| crystal | space group | case | theory | remark | result |
|---|---|---|---|---|---|
| AgAuS₂ | P2₁/c | - | HSE06 | - | calculated E_g (direct) 0.99 eV; calculated E_g (with SOC) 0.56 eV |
| Tl2C2O4 | P21/c | - | r2SCAN+rVV10 | - | D_calc 6.76 g/cm³; formation energy ΔE_cp relative to the most competing phases 39 meV per atom; cohesive energy E_c 5.09 eV atom⁻¹ |
| caesium antimony bromide | P3̄m1 | - | r2SCAN+rVV10 | - | formation energy per atom -1.3 eV atom⁻¹ |
| rhombohedral CsGeCl3 | R3m | - | an optimally tuned hybrid (PBE-based) | - | tuned percentage of short-range HF exchange 42.3 %; Wannier function spread (tuning orbital) 1.66 Å² |
| HO–Si–S–Si(CH2)–OH dimers at +0.5% strain | - | - | VASP (PBE, initial state) | - | O 1s core-level shift 0.22 eV; Si 2p core-level shift of the left atom 1.09 eV; Si 2p chemical shift for the right-hand atom 0.37 eV |
| lead bromoiodide | Pnma | - | r2SCAN+rVV10 | - | net magnetic moment μ 0.0 μB/atom |
| NaHf₄Tc₃Au₂ | P4/mmm | - | r2SCAN | - | net magnetic moment μ 0.0 μB/atom |
| Ca2BiBr | R-3m | interstitial H | r2SCAN+rVV10, against HSE06's band edges | - | donor energy level below the bottom of the conduction band 0.99 eV; defect acceptor level above the valence band edge 0.09 eV; deepest defect transition level, from the nearer of the VBM and CBM 0.09 eV |
| antimony in rhodium at −1.5 GPa and 350 °C | - | - | PBEsol barriers and modes in the five-frequency model | positive pressure is hydrostatic tension | common logarithm of the diffusion constant of the solute in cm²/sec -31.94 |
| LaThNi₂ | Pmmn | (001) surface plane, no spin | r2SCAN+rVV10 | - | work function 2.5 eV |
| CaGa2O4 | Fd-3m | - | HSE06 | - | calculated E_g (direct) 4.59 eV |
| 35 nm of silicon doped with phosphorus to 1×10²¹ cm⁻³ over a background indium concentration of 1×10¹⁸ cm⁻³ following a 0.001 s anneal at 1250 °C | - | - | r2SCAN solubility by mass action in a pair-diffusion simulation | - | active surface doping concentration 33.8 10¹⁹ cm⁻³ |